Simulation summary

Q: What does HSEsol give for trigonal Hg<sub>4</sub>SeTe<sub>3</sub> (space group P3m1) (in the unit cell of Cd<sub>4</sub>SeTe<sub>3</sub>)?
A: The calculated band gap is 0.00 eV.

Q: What does AM05 give for trigonal CdSn<sub>2</sub>SeTe<sub>2</sub> (space group P3m1)?
A: The calculated band gap is 0.00 eV.

Q: What does hybrid DFT (HSE06) give for trigonal ScGe<sub>2</sub>SbTe<sub>5</sub> (space group P3m1) (-1% (0001) biaxial strain)?
A: The calculated band gap is 0.66 eV.

Q: What does MS2 give for Cd2AsCl (space group P3m1) (-1% uniaxial strain along [0001])?
A: The calculated band gap is 0.00 eV.